formula; system; method; average bond distance between Pb and the amine N of the ligand [Å]; mean interatomic distance from Pb to the ligand's alcoholic OH [Å]; d_avg(Pb–OH₂) [Å]; total number of HBs donated to the outer solvating waters; number of HOH···solute hydrogen bonds from the outer waters
[Pb(C2H7NO)2(H2O)2]2+ in water; "pentagonal pyramidal, singlet, ligand bound by 2 alcohol OH and 2 amine N, protonated at coordinated alcohol O ×2; ligand, in any protonation state: ethanolamine"; B3LYP-D4/C-PCM with 12 explicit outer waters; 2.535; 2.671; 2.830; 7; 4